Within r2SCAN+rVV10, the (001) facet of BaAg4Te3 (space group P4/mmm, tetragonal) (top layer half a layer of Ba, then Te) is found to have a γ_surf of 0.6 J/m^2.

The (100) facet of AgInO(SO4) (space group C2/c, monoclinic) (top layer O, then O and AgInOS) was studied in r2SCAN meta-GGA, where its γ_surf equals 0.3 J/m^2.

The (110) facet of Ba5Nb2O9(O2) (space group C2/c, monoclinic) (top layer half a layer of Ba4O2, then O) was studied in r2SCAN meta-GGA, where its γ_surf equals 1.0 J/m^2.

Within r2SCAN meta-GGA, the (101) surface of MnNi4 (space group I4/m) (ending in half a plane of Mn over Ni) is found to have a γ_surf of 2.4 J/m^2.

The (101) surface of ZrMnIr (space group Imma) (ending in half a plane of Mn over Zr) was studied in r2SCAN meta-GGA, where its γ_surf equals 2.4 J/m^2.

Within r2SCAN meta-GGA, the (100) facet of SrPt2Ge2 (space group P4/nmm, tetragonal) (top layer SrPt2Ge2, then SrPt2Ge2) is found to have a γ_surf of 0.9 J/m^2.

The (100) facet of Ba3Zn4Si2 (space group C2/m, monoclinic) (top layer half a layer of Ba, then Zn and Si) was studied in r2SCAN meta-GGA, where its γ_surf equals 0.7 J/m^2.

Within r2SCAN meta-GGA, the (2-1-16) facet of Li8PbO6 (space group R-3, rhombohedral) (top layer O, then Li3O2) is found to have a γ_surf of 0.9 J/m^2.

The (10-10) facet of KNbS2 (space group P63/mmc, hexagonal) (top layer S, then KNb) was studied in r2SCAN meta-GGA, where its γ_surf equals 1.0 J/m^2.

The (114) facet of Ta6MoPt (space group I4/mmm, tetragonal) (top layer Ta6MoPt, then Ta6MoPt) was studied in r2SCAN meta-GGA, where its γ_surf equals 2.7 J/m^2.

The (110) facet of C15b CaMgNi4 (top layer half a layer of Ni, then CaMgNi2) was studied in r2SCAN meta-GGA, where its γ_surf equals 1.5 J/m^2.

The (001) facet of SrHg2 (space group Imma, orthorhombic) (top layer Sr, then 2 Hg) was studied in r2SCAN meta-GGA, where its γ_surf equals 0.8 J/m^2.

The (100) facet of Y3Rh2Si3 (space group Cmcm, orthorhombic) (top layer Y3Rh2Si3, then Y3Rh2Si3) was studied in r2SCAN meta-GGA, where its γ_surf equals 1.8 J/m^2.

Within r2SCAN meta-GGA, the (001) facet of Ca5Au3 (space group I4/mcm, tetragonal) (top layer half a layer of Au, then 2 Ca) is found to have a γ_surf of 0.6 J/m^2.

The (001) facet of CaNb2O6 (space group C2/m, monoclinic) (top layer O, then Nb, O and O) was studied in r2SCAN meta-GGA, where its γ_surf equals 1.2 J/m^2.

Within r2SCAN+rVV10, the (10-1) surface of monoclinic VTe2 (space group C2/m) (ending in Te over V) is found to have a γ_surf of 0.4 J/m^2.